Calculated properties

Cu₂ScO₄ (I4₁/a, no. 88) by r2SCAN => net magnetization 0.00 μ_B/atom
Tl₄SnS₃ (Cc, no. 9) by r²SCAN+rVV10 => net magnetization 0.00 μ_B/atom